Task: estimate the optB88-vdW result for Sn4GeSe10 (P-3m1).
Answer: energy of formation -0.26 eV/atom

Task: estimate the r2SCAN+rVV10 result for PbZnSiSe4 (I-4).
Answer: energy of formation -0.50 eV/atom

Q: What does PBE give for Fe6CoPt (P4/mmm) (remark: doubtful: it includes the strain energy of another functional's geometry)?
A: The energy of formation is -0.03 eV/atom.

Q: What does rev-vdW-DF2 give for CrPC (R-3m)?
A: The energy of formation is 0.44 eV/atom.

Task: estimate the PBE result for Co2NI (P3m1) (remark: doubtful).
Answer: energy of formation 0.40 eV/atom

Task: estimate the PBEsol result for Ag2In2SeS3 (C2).
Answer: energy of formation -0.42 eV/atom

Task: estimate the PBEsol result for Fe2Ni (Cmmm) (remark: doubtful: it includes the strain energy of another functional's geometry).
Answer: energy of formation 0.02 eV/atom

Task: estimate the PET-MAD-S 1.6 (machine-learned potential) result for InGaP2 (P3m1).
Answer: energy of formation -0.40 eV/atom

Q: What does MACE-MPA-0 (machine-learned potential) give for TaMo2CrN4 (P-6m2)?
A: The energy of formation is -0.54 eV/atom.

Task: estimate the PET-OMat-S (machine-learned potential) result for AgLiS (Cmcm) (remark: doubtful: it relaxed to a cell whose proportions differ from the given one's by over 8%).
Answer: energy of formation -0.65 eV/atom

Q: What does PET-OMat-S (machine-learned potential) give for FeCoB2 (P21/m)?
A: The energy of formation is -0.36 eV/atom.

Q: What does PET-OMat-S (machine-learned potential) give for CuCd (Pm-3m)?
A: The energy of formation is 0.06 eV/atom.

Q: What does r2SCAN give for WGeSi2O8 (P3m1)?
A: The energy of formation is -2.25 eV/atom.

Q: What does MACE-MPA-0 (machine-learned potential) give for Pt4Na7Sb (R3)?
A: The energy of formation is -0.09 eV/atom.

Q: What does PBE give for InAlTe3 (R-3) (remark: doubtful: it includes the strain energy of another functional's geometry)?
A: The energy of formation is -0.27 eV/atom.

Task: estimate the PBEsol result for NbZr3Si4 (Pmmm).
Answer: energy of formation -0.58 eV/atom